Computed values

Q: What does r²SCAN + spin-orbit coupling give for holes in NbCu2KS4 in Ama2?
A: The 300 K Seebeck coefficient when doped to 1e+18 carriers per cubic centimeter is 647 μV K⁻¹, the 300 K Seebeck coefficient when doped to 1e+19 carriers per cubic centimeter is 450 μV K⁻¹, the 300 K Seebeck coefficient when doped to 1e+20 carriers per cubic centimeter is 261 μV K⁻¹ and the 300 K Seebeck coefficient when doped to 1e+21 carriers per cubic centimeter is 96 μV K⁻¹.

Task: estimate the HSE06 + spin-orbit coupling result for electrons in Mg5BaSi3 in Cmcm.
Answer: 300 K Seebeck coefficient when doped to 1e+18 carriers per cubic centimeter -8 μV K⁻¹, 300 K Seebeck coefficient when doped to 1e+19 carriers per cubic centimeter -183 μV K⁻¹, 300 K Seebeck coefficient when doped to 1e+20 carriers per cubic centimeter -104 μV K⁻¹ and 300 K Seebeck coefficient when doped to 1e+21 carriers per cubic centimeter -23 μV K⁻¹

Q: What does HSE06 + spin-orbit coupling give for holes in URh2O6 in P42/mnm?
A: The 300 K Seebeck coefficient when doped to 1e+18 carriers per cubic centimeter is 693 μV K⁻¹, the 300 K Seebeck coefficient when doped to 1e+19 carriers per cubic centimeter is 495 μV K⁻¹, the 300 K Seebeck coefficient when doped to 1e+20 carriers per cubic centimeter is 300 μV K⁻¹ and the 300 K Seebeck coefficient when doped to 1e+21 carriers per cubic centimeter is 128 μV K⁻¹.

Task: estimate the DFT-HSE06 result for electrons in KTmS2 in R-3m.
Answer: 300 K Seebeck coefficient when doped to 1e+18 carriers per cubic centimeter -533 μV K⁻¹, 300 K Seebeck coefficient when doped to 1e+19 carriers per cubic centimeter -336 μV K⁻¹, 300 K Seebeck coefficient when doped to 1e+20 carriers per cubic centimeter -154 μV K⁻¹ and 300 K Seebeck coefficient when doped to 1e+21 carriers per cubic centimeter -42 μV K⁻¹